First-principles data

Task: estimate the r²SCAN+U+rVV10 shifted to the HSE06 gap result for RbTlMnCl4 (space group P21/m).
Answer: RI at 589 nm (along b) 1.80, n(589 nm) nearly ⊥ bc 1.81 and refractive index n for 589 nm light polarised at 8° to the c axis 1.84